Simulation summary

* C14 Mn$_{2}$Nb: DFT (PBEsol) density of states within about 0.4 eV of the Fermi energy 1.448 states/eV per atom